Simulation summary

formula  space group  method  result
HfZrCu$_4$Al$_2$  P$\bar{6}$m2  r2SCAN  PDOS(E$_F$) of hafnium 5d orbitals per eV per atom of Hf 0.65; PDOS(E$_F$) of zirconium 4d orbitals per eV per atom of Zr 0.73; PDOS(E$_F$) of copper 3d orbitals per eV per atom of Cu 0.092; PDOS(E$_F$) of aluminum 3p orbitals per eV per atom of Al 0.31
Tl$_2$PdF$_4$  C2/m  HSE06  calculated band-gap energy 3.35 eV